harmonic transition-state theory on optB88-vdW//rev-vdW-DF2 run on loss of one H atom from adsorbed CH3CH2CH2CH3 to the Al/Ru-terminated RuAl(110) surface, leaving CH3CH2CH2CH2* and H* (remark: the same calculation in rev-vdW-DF2 missed its lab check on barriers) finished: log10 of the forward rate constant in s⁻¹ at 200 °C = 5.4, log10 of the forward rate constant in s⁻¹ at 300 °C = 6.6, log10 of the forward rate constant in s⁻¹ at 400 °C = 7.4, log10 of the site-normalized backward rate constant in s⁻¹ at unit coverages, 300 °C = 7.2, log10 γ at 300 °C, γ = reaction probability per gas-surface collision = -3.0
harmonic transition-state theory on r²SCAN+rVV10//rev-vdW-DF2 run on SiCl4* → SiCl3* + Cl* on Co-precovered Co/Si-terminated CoSi(100) (20.5 Co/nm²), 1.17 nm² surface supercell (remark: the same calculation in rev-vdW-DF2 missed its lab check on clean surfaces' barriers; the energy of spin polarization is rev-vdW-DF2's; the slab's lower magnetic state isn't used; may be too fast, as any rise to the separated fragments isn't counted; further bonds break past the saddle) finished: log10 of the forward rate constant in s⁻¹ at 200 °C = 9.9, log10 of the forward rate constant in s⁻¹ at 300 °C = 10.4, log10 of the forward rate constant in s⁻¹ at 400 °C = 10.7, log10 γ at 300 °C, γ = reaction probability per gas-surface collision = 0.0
harmonic transition-state theory on rev-vdW-DF2 run on the reaction TaF5* → TaF4* + F* on Si-terminated TaSi2(10-12) precovered with 7.9 Cl per nm², 1.53 nm² cell (remark: this method missed its lab check on clean surfaces' barriers; the surface itself rearranges; the layer rearranges into a lower form than its reference; counts from the reactant's rearranged layer; the top may be too high, as its layer is in a higher form than the reactant's; may include a further rebuilding of the surface; may be too fast, as any rise to the separated fragments isn't counted) finished: log10 of the forward rate constant in s⁻¹ at 200 °C = -7.7, log10 of the forward rate constant in s⁻¹ at 300 °C = -4.4, log10 of the forward rate constant in s⁻¹ at 400 °C = -2.0
harmonic transition-state theory on optB88-vdW//rev-vdW-DF2 run on the reaction CH3CH2I* → C2H5* + I* on Rh(111) precovered with 1.9 (EtCp) per nm², 1.57 nm² cell (remark: the same calculation in rev-vdW-DF2 missed its lab check on clean surfaces' barriers) finished: log10 of the forward rate constant in s⁻¹ at 200 °C = 10.0, log10 of the forward rate constant in s⁻¹ at 300 °C = 10.6, log10 of the forward rate constant in s⁻¹ at 400 °C = 11.0, log10 of the site-normalized backward rate constant in s⁻¹ at unit coverages, 300 °C = 0.0
harmonic transition-state theory on RPBE//rev-vdW-DF2 run on the reaction PF3* → PF2* + F* on Ni/Si-terminated NiSi(010) (axes b < a < c) finished: log10 of the forward rate constant in s⁻¹ at 200 °C = 6.0, log10 of the forward rate constant in s⁻¹ at 300 °C = 7.1, log10 of the forward rate constant in s⁻¹ at 400 °C = 7.9, log10 of the site-normalized backward rate constant in s⁻¹ at unit coverages, 300 °C = -1.2, log10 γ at 300 °C, γ = reaction probability per gas-surface collision = -5.7
harmonic transition-state theory on r²SCAN+rVV10//rev-vdW-DF2 run on reaction Ti(CH3)2Cp2* → Ti(CH2)(CH3)Cp2* + H* on Si-terminated C54-TiSi2(111) precovered with 5.5 I per nm², 1.82 nm² surface supercell (remark: the same calculation in rev-vdW-DF2 missed its lab check on clean surfaces' barriers; the surface itself rearranges; the layer rearranges into a higher form than its reference, and a lower one may exist; may be too fast, as any rise to the separated fragments isn't counted) finished: log10 of the forward rate constant in s⁻¹ at 200 °C = -1.1, log10 of the forward rate constant in s⁻¹ at 300 °C = 1.2, log10 of the forward rate constant in s⁻¹ at 400 °C = 2.7
harmonic transition-state theory on rev-vdW-DF2 run on reaction Si2H6* → 2 SiH3* on Si-terminated tetragonal MoSi2(112) precovered with 1.8 C6H6 per nm², 1.65 nm² surface supercell (remark: this method missed its lab check on clean surfaces' barriers) finished: log10 of the forward rate constant in s⁻¹ at 200 °C = 1.4, log10 of the forward rate constant in s⁻¹ at 300 °C = 3.1, log10 of the forward rate constant in s⁻¹ at 400 °C = 4.3, common logarithm of the reaction probability per surface collision from the gas phase at 300 °C, layer blocking not included = -7.9
harmonic transition-state theory on RPBE//rev-vdW-DF2 run on reaction Ru(hfac)2(CO)2* → Ru(hfac)2(CO)* + CO* on Ru(0001) precovered with 15.7 Zn per nm², 1.59 nm² cell, hfac: hexafluoroacetylacetonate (remark: may be too fast, as any rise to the separated fragments isn't counted; the reactant is unbound in this method, so this means little) finished: log10 of the forward rate constant in s⁻¹ at 200 °C = -17.0, log10 of the forward rate constant in s⁻¹ at 300 °C = -11.7, log10 of the forward rate constant in s⁻¹ at 400 °C = -8.1
harmonic transition-state theory on rev-vdW-DF2 run on reaction Mo((CH3)3CNH)((CH3)3CN)N* → Mo((CH3)3CN)2N* + H* on Mo/N-terminated β-Mo2N(001) (remark: this method missed its lab check on barriers; the program warned about an electronic state; the barrier may be far too high, as the path may not begin at the reactant's lowest pose) finished: log10 of the forward rate constant in s⁻¹ at 200 °C = 2.4, log10 of the forward rate constant in s⁻¹ at 300 °C = 4.3, log10 of the forward rate constant in s⁻¹ at 400 °C = 5.7, log10 of the site-normalized backward rate constant in s⁻¹ at unit coverages, 300 °C = 3.2
harmonic transition-state theory on RPBE//rev-vdW-DF2 run on the reaction Al(acac)(CH3)* → Al(acac)* + CH3* on Al/Cu-terminated θ-CuAl2(101), acac: acetylacetonate finished: log10 of the forward rate constant in s⁻¹ at 200 °C = 4.0, log10 of the forward rate constant in s⁻¹ at 300 °C = 5.6, log10 of the forward rate constant in s⁻¹ at 400 °C = 6.7, log10 of the site-normalized backward rate constant in s⁻¹ at unit coverages, 300 °C = 9.4
harmonic transition-state theory on RPBE//rev-vdW-DF2 run on F atom transfer from adsorbed CH3F to the Al-terminated Ni2Al3(10-11) surface, leaving CH3* (remark: a structure isn't fully relaxed) finished: log10 of the forward rate constant in s⁻¹ at 200 °C = 10.7, log10 of the forward rate constant in s⁻¹ at 300 °C = 11.2, log10 of the forward rate constant in s⁻¹ at 400 °C = 11.6, log10 of the site-normalized backward rate constant in s⁻¹ at unit coverages, 300 °C = -14.8, log10 γ at 300 °C, γ = reaction probability per gas-surface collision = -3.7
harmonic transition-state theory on rev-vdW-DF2 run on reaction PtCl2(CO)2* + H* → PtCl(CO)2* + HCl* on Si-terminated PtSi(011) (axes b < a < c) precovered with 2.5 H per nm², 1.58 nm² surface supercell (remark: this method missed its lab check on clean surfaces' barriers; a pose with a barely broken bond is lower; an adsorbed state may be short-lived; it may split as it lands; the barrier may be too high, as the path starts above the reactants' lowest state; may be too fast, as any rise to the separated fragments isn't counted) finished: log10 of the forward rate constant in s⁻¹ at 200 °C, per site at unit coverages = 2.7, log10 of the forward rate constant in s⁻¹ at 300 °C, per site at unit coverages = 4.5, log10 of the forward rate constant in s⁻¹ at 400 °C, per site at unit coverages = 5.7
harmonic transition-state theory on r²SCAN+rVV10//rev-vdW-DF2 run on loss of one N atom from adsorbed CHC(CH)N to the Co/Si-terminated CoSi2(110) surface, leaving CHCCH* and N* (remark: the same calculation in rev-vdW-DF2 missed its lab check on barriers; the surface itself rearranges) finished: log10 of the forward rate constant in s⁻¹ at 200 °C = -7.2, log10 of the forward rate constant in s⁻¹ at 300 °C = -3.6, log10 of the forward rate constant in s⁻¹ at 400 °C = -1.1, log10 of the site-normalized backward rate constant in s⁻¹ at unit coverages, 300 °C = 8.0
harmonic transition-state theory on rev-vdW-DF2 run on reaction Zr(CH3O)(MeCp)(CH3)* → Zr(MeCp)(CH3)* + CH3O* on Si-terminated ZrSi2(021) (axes c < a < b) (remark: this method missed its lab check on barriers) finished: log10 of the forward rate constant in s⁻¹ at 200 °C = 5.2, log10 of the forward rate constant in s⁻¹ at 300 °C = 6.6, log10 of the forward rate constant in s⁻¹ at 400 °C = 7.6, log10 of the site-normalized backward rate constant in s⁻¹ at unit coverages, 300 °C = 4.1
harmonic transition-state theory on r²SCAN+rVV10//rev-vdW-DF2 run on reaction Al(N(CH3)2)3* + Ni(tmeda)Cl2* → Al(N(CH3)2)3Cl* + Ni(tmeda)Cl* on Al-terminated NiAl(100), tmeda: tetramethylethylenediamine (remark: the same calculation in rev-vdW-DF2 missed its lab check on barriers; a much lower path may exist) finished: log10 of the forward rate constant in s⁻¹ at 200 °C, per site at unit coverages = -12.4, log10 of the forward rate constant in s⁻¹ at 300 °C, per site at unit coverages = -7.7, log10 of the forward rate constant in s⁻¹ at 400 °C, per site at unit coverages = -4.5, log10 of the site-normalized backward rate constant in s⁻¹ at unit coverages, 300 °C = -6.1
harmonic transition-state theory on rev-vdW-DF2 run on F atom transfer from adsorbed CH3F to the Si-terminated Mo5Si3(110) surface, leaving CH3* (remark: this method missed its lab check on barriers; a structure isn't fully relaxed) finished: log10 of the forward rate constant in s⁻¹ at 200 °C = 5.8, log10 of the forward rate constant in s⁻¹ at 300 °C = 7.0, log10 of the forward rate constant in s⁻¹ at 400 °C = 7.8, log10 of the site-normalized backward rate constant in s⁻¹ at unit coverages, 300 °C = -8.4, log10 γ at 300 °C, γ = reaction probability per gas-surface collision = -5.5